{"compound": "Al(CH₃)F₂ on Al-terminated Ni₂Al₃(101̄1)", "method": "detailed balance with unit sticking on r2SCAN+rVV10//rev-vdW-DF2", "remark": "the same calculation in rev-vdW-DF2 missed its lab check on binding energies", "log10 of the rate constant for desorption in s⁻¹ at 200 °C": -9.3, "log10 of the rate constant for desorption in s⁻¹ at 300 °C": -4.7, "log10 of the rate constant for desorption in s⁻¹ at 400 °C": -1.5}
{"compound": "PH3 adsorbed on Al/Ru-terminated RuAl(110)", "method": "detailed balance with unit sticking on RPBE//rev-vdW-DF2", "remark": "the same calculation in rev-vdW-DF2 missed its lab check on binding energies; some starts fell apart, so it may be short-lived", "log10 of the rate constant for desorption in s⁻¹ at 200 °C": 3.3, "log10 of the rate constant for desorption in s⁻¹ at 300 °C": 5.3, "log10 of the rate constant for desorption in s⁻¹ at 400 °C": 6.7}
{"compound": "Mo(N(CH3)2)4 adsorbed on Si-terminated tetragonal MoSi2(112)", "method": "detailed balance with unit sticking on optB88-vdW//rev-vdW-DF2", "remark": "the same calculation in rev-vdW-DF2 missed its lab check on binding energies; some starts fell apart, so it may be short-lived", "log10 of the rate constant for desorption in s⁻¹ at 200 °C": -9.1, "log10 of the rate constant for desorption in s⁻¹ at 300 °C": -3.5, "log10 of the rate constant for desorption in s⁻¹ at 400 °C": 0.4}
{"compound": "Al(CH3)2Cl adsorbed on Al/Cu-terminated η2-CuAl(001) (axes b < c < a)", "method": "detailed balance with unit sticking on optB88-vdW//rev-vdW-DF2", "remark": "the same calculation in rev-vdW-DF2 missed its lab check on binding energies", "log10 of the rate constant for desorption in s⁻¹ at 200 °C": 1.2, "log10 of the rate constant for desorption in s⁻¹ at 300 °C": 4.1, "log10 of the rate constant for desorption in s⁻¹ at 400 °C": 6.1}
{"compound": "AlCpCl2 adsorbed on Al-terminated NiAl(100)", "method": "detailed balance with unit sticking on RPBE//rev-vdW-DF2", "remark": "the same calculation in rev-vdW-DF2 missed its lab check on binding energies; an adsorbate's ring lies on the surface, and has nearly left its metal; some starts fell apart, so it may be short-lived", "log10 of the rate constant for desorption in s⁻¹ at 200 °C": 0.6, "log10 of the rate constant for desorption in s⁻¹ at 300 °C": 3.8, "log10 of the rate constant for desorption in s⁻¹ at 400 °C": 6.0}
{"compound": "AlCpCl2 adsorbed on Al/Cu-terminated θ-CuAl2(101)", "method": "detailed balance with unit sticking on r2SCAN+rVV10//rev-vdW-DF2", "remark": "the same calculation in rev-vdW-DF2 missed its lab check on binding energies", "log10 of the rate constant for desorption in s⁻¹ at 200 °C": -1.5, "log10 of the rate constant for desorption in s⁻¹ at 300 °C": 1.7, "log10 of the rate constant for desorption in s⁻¹ at 400 °C": 3.9}